Simulation summary

At the r2SCAN level, a Ga atom (bonded to 4 O at 1.82 to 1.88 Å) (the lower in coupling of 2 such) in amorphous InGaZnO₄ (a-InGaZnO₄) (melt-quench model no. 1, without defects) (remark: such values missed their lab check; a learned potential made the glass) shows a ⁷¹Ga QCC (C_Q) of 10.0 MHz and a quadrupolar asymmetry parameter ηQ of 0.66.
At the LAK on r²SCAN geometries level, a Ga atom (bonded to 6 O at 1.89 to 2.14 Å) in amorphous Ga₂O₃ (a-Ga₂O₃) (melt-quench model no. 4, without defects) (remark: such values missed their lab check; a learned potential made the glass) shows a ⁷¹Ga QCC (C_Q) of -17.3 MHz.